Calculated properties

According to DFT-r2SCAN, trigonal Ba3CaHf2S8 [P-3m1] has an E_f of -2.08 eV per atom. At the PBE+U level, orthorhombic EuTcGe [Pnma] shows a volume of 20.7 Å3/atom.